At the r²SCAN+U level, Cs2KMnF6 in I4/mmm, No. 139 shows a rigidity modulus of 18.5 GPa, a Young's modulus of 47.8 GPa, a ν of 0.30, a ρ of 4.26 g/cm³, a bulk modulus −V(∂P/∂V) of 38.9 GPa and a universal elastic anisotropy index of 0.30. In experiments on it, the density is 4.25 g/cm³ (powder, X-ray diffraction).